Computed values

When tetragonal Ba₂Mn₂AlIn₅ (I4/mmm, tetragonal) is calculated with PBEsol+SOC (remark: not the ground state), the magnetic moment per atom is 0.29 Bohr magnetons per atom.
We ran WC on triclinic TiV₇O₁₆ (P1, triclinic) and found that its magnetic moment per atom is 0.29 Bohr magnetons per atom.
We ran GAM on Co4Pt5Ni (P4/mmm) and found that its magnetic moment per atom is 1.11 Bohr magnetons per atom.
When the (100) facet of tetragonal Co₃Ag₂Cu₂ (I4mm, tetragonal) (5.3 Å thick layer) is calculated with HSE06, the magnetic moment per atom is 0.90 Bohr magnetons per atom.
When trigonal Ba₂TiMnSe₆ (P3̄m1, trigonal) is calculated with optB88-vdW, the magnetic moment per atom is 0.28 Bohr magnetons per atom.
When the (112̄0) facet of trigonal NiCu₅ (P3̄m1, trigonal) (7.5 Å thick layer) is calculated with HSE06, the magnetic moment per atom is 0.15 Bohr magnetons per atom.
When Ni2P2O7 (C2/m) is calculated with HSE06 (remark: not the ground state), the magnetic moment per atom is 0.36 Bohr magnetons per atom.
We ran WC on tetragonal TaVCrCo (I4/mmm, tetragonal) and found that its magnetic moment per atom is 0.24 Bohr magnetons per atom.
We ran GGA-PBEsol on monoclinic SrMgCuF₈ (Cm, monoclinic) and found that its magnetic moment per atom is 0.09 Bohr magnetons per atom.
We ran GGA-PBEsol on Ni4Au3 (I4/mmm) and found that its magnetic moment per atom is 0.29 Bohr magnetons per atom.
When orthorhombic VIn₂Ga₂ (Fmmm, orthorhombic) is calculated with BEEF-vdW, the magnetic moment per atom is 0.15 Bohr magnetons per atom.
We ran GGA-PBEsol on orthorhombic Fe₂Pt₃Al (Cmmm, orthorhombic) and found that its magnetic moment per atom is 1.08 Bohr magnetons per atom.